First-principles data

BaInSiF in P4/nmm by PET-MAD-S 1.6 (machine-learned potential) -> C44 23.73 GPa, Hill-averaged Poisson ratio 0.281, polycrystalline P-wave velocity 3.759 km s⁻¹, speed of sound (shear waves, polycrystal) 2.073 km s⁻¹, θ_D from elastic constants 238.4 K
hexagonal Ni15Pt in P-6m2, no. 187 by EAM (force field) -> C44 57.48 GPa, Hill-averaged Poisson ratio 0.312, polycrystalline P-wave velocity 5.160 km s⁻¹, speed of sound (shear waves, polycrystal) 2.695 km s⁻¹, θ_D from elastic constants 403.1 K
tetragonal ordered ZnSe0.2Te0.8 in I-4, no. 82 by Stillinger-Weber (force field) -> C44 28.17 GPa, Hill-averaged Poisson ratio 0.324, polycrystalline P-wave velocity 4.110 km s⁻¹, speed of sound (shear waves, polycrystal) 2.096 km s⁻¹, θ_D from elastic constants 232.6 K
trigonal Al3Ga2InAs6 in P3m1, no. 156, in the InGa2Al3P6 lattice by PET-OMat-S (machine-learned potential) -> C44 25.01 GPa, Hill-averaged Poisson ratio 0.366, polycrystalline P-wave velocity 5.348 km s⁻¹, speed of sound (shear waves, polycrystal) 2.458 km s⁻¹, θ_D from elastic constants 295.4 K